| Formula | Symmetry | Case | Functional | Direction-averaged hole mass m_h (harmonic mean) [m_e] |
|---|---|---|---|---|
| Ba2YInSe5 | Cmc21 | - | DFT-PBEsol | 0.436 |
| rutile HfO2 | P42/mnm | +2% uniaxial strain along [110] | GLLB-SC | 2.259 |